Computed values

compound & space group & system & functional & mean atomic volume [Å³/atom] \\
\hline
ZrTiPd$_2$Si$_2$ & No. 115 & 33% unlike-species pairs, P$\bar{4}$m2 ordering & r2SCAN meta-GGA & 18.5 \\
SrCaSSe & No. 160 & - & DFT (PBEsol) & 26.0 \\
TaPd6Bi & P4/mmm & - & DFT (PBEsol) & 16.0 \\
Sr$_2$BaPBi & No. 123 & - & r²SCAN+rVV10 & 40.2 \\